DFT results

Compound, Symmetry, Case, Method, Remark, Surface energy σ [J m-2], measured
IrCu2Al3, Cmmm, "(1 0 0) face, slab thickness = 8.4 Å", PBEsol, -, 1.39, -
monoclinic ZrO2, P2_1/c, "(0 1 0) face, slab thickness = 10.5 Å", LDA, doubtful: it includes the strain energy of another functional's geometry, 2.60, "ZrO2 (monoclinic, P21/c): mean surface energy 3.4 J/m² (surface enthalpy, anhydrous surface, averaged over facets, calorimetry on nanoparticles)"
Al3P2As, P3m1, "(11-20) face, slab thickness = 5.9 Å", PBE+D3(BJ), doubtful: it includes the strain energy of another functional's geometry, 1.12, -
Pt2In3Al, Cmmm, "(010) surface, 18.8 Å film", PET-OMat-S (machine-learned potential), -, 0.91, -
LaPd2Sb2, P4/nmm, "(1 0 0) face, slab thickness = 7.0 Å", AM05, doubtful: it includes the strain energy of another functional's geometry, 0.95, -
C40 VSi2, -, "(0001) face, slab thickness = 6.4 Å", r²SCAN, doubtful: it includes the strain energy of another functional's geometry, 2.10, -
MgNb2O6, P-42_1m, "(1 0 0) face, slab thickness = 4.8 Å", PBE, -, 0.67, -
Co2ZnSn, P4/mmm, "(1 1 0) face, slab thickness = 4.3 Å", MACE-MPA-0 (machine-learned potential), -, 1.02, -
Sn2CGe, R3m, "(11-20) surface, 5.9 Å film", PBE, doubtful: it includes the strain energy of another functional's geometry, 0.32, -
α-YbH2, -, "(0 0 1) face, slab thickness = 9.8 Å", PET-OMat-S (machine-learned potential), -, 0.53, -
ZnCdO2, P4/mmm, "(110) surface, 4.5 Å film", LDA+U, doubtful: it includes the strain energy of another functional's geometry, 0.75, -
Cd3STe2, I-4m2, "(100) surface, 4.5 Å film", PBE, -, 0.18, -
Li4AuCuSb2, R3m, "(11-20) face, slab thickness = 4.5 Å", LDA, doubtful: it includes the strain energy of another functional's geometry, 0.73, -
GaBAs2, R3m, "(11-20) surface, 3.7 Å film", SevenNet-0 (machine-learned potential), -, 0.32, -
GeNiSi, F-43m, "(1 1 0) face, slab thickness = 9.9 Å", PET-OMat-S (machine-learned potential), -, 0.94, -
IrNiCuAl3, P4mm, "(1 1 0) face, slab thickness = 8.4 Å", MACE-MPA-0 (machine-learned potential), -, 1.37, -